Calculated properties

r2SCAN+rVV10 run on InSbSe (space group Cm), at 600 K finished: intragranular κ_lat along the a axis (grain size 100 nm) = 0.33 W m-1 K-1, single-grain lattice thermal conductivity κl (b axis, 100 nm grain) = 2.2 W m-1 K-1, single-grain lattice thermal conductivity κl (c axis, 100 nm grain) = 0.66 W m-1 K-1
r2SCAN+U run on Co2 O3 Te1 (space group C2/c, No. 15), at 300 K finished: intragranular κ_lat along the a axis (grain size 100 nm) = 5.3 W m-1 K-1, single-grain lattice thermal conductivity κl (b axis, 100 nm grain) = 1.8 W m-1 K-1, single-grain lattice thermal conductivity κl (c axis, 100 nm grain) = 3.4 W m-1 K-1
DFT-r2SCAN run on ZnGaON (space group Pmc21), at 600 K finished: intragranular κ_lat along the a axis (grain size 100 nm) = 11 W m-1 K-1, single-grain lattice thermal conductivity κl (b axis, 100 nm grain) = 7.2 W m-1 K-1, single-grain lattice thermal conductivity κl (c axis, 100 nm grain) = 9.5 W m-1 K-1
DFT-r2SCAN run on As1 O5 Ta1 (space group P4/n, No. 85), at 600 K finished: intragranular κ_lat along the a axis (grain size 100 nm) = 3.9 W m-1 K-1, single-grain lattice thermal conductivity κl (b axis, 100 nm grain) = 3.9 W m-1 K-1, single-grain lattice thermal conductivity κl (c axis, 100 nm grain) = 4.1 W m-1 K-1
DFT-r2SCAN run on La2 O8 S2 Ta3 (space group Pnnm, No. 58), at 300 K finished: intragranular κ_lat along the a axis (grain size 100 nm) = 2.7 W m-1 K-1, single-grain lattice thermal conductivity κl (b axis, 100 nm grain) = 1.9 W m-1 K-1, single-grain lattice thermal conductivity κl (c axis, 100 nm grain) = 4.3 W m-1 K-1
DFT-r2SCAN run on Ga1 Ni2 Sb1 Ti2 (space group I4̄2d, No. 122), at 300 K finished: intragranular κ_lat along the a axis (grain size 100 nm) = 7.5 W m-1 K-1, single-grain lattice thermal conductivity κl (b axis, 100 nm grain) = 7.5 W m-1 K-1, single-grain lattice thermal conductivity κl (c axis, 100 nm grain) = 6.6 W m-1 K-1
r2SCAN+rVV10 run on K3 S6 Sc1 Y2 (space group C2/m, No. 12), at 300 K finished: intragranular κ_lat along the a axis (grain size 100 nm) = 3.5 W m-1 K-1, single-grain lattice thermal conductivity κl (b axis, 100 nm grain) = 3.3 W m-1 K-1, single-grain lattice thermal conductivity κl (c axis, 100 nm grain) = 2.1 W m-1 K-1
r2SCAN+rVV10 run on Ge1 K3 Se3 (space group C2/m, No. 12), at 300 K finished: intragranular κ_lat along the a axis (grain size 100 nm) = 0.53 W m-1 K-1, single-grain lattice thermal conductivity κl (b axis, 100 nm grain) = 0.45 W m-1 K-1, single-grain lattice thermal conductivity κl (c axis, 100 nm grain) = 0.50 W m-1 K-1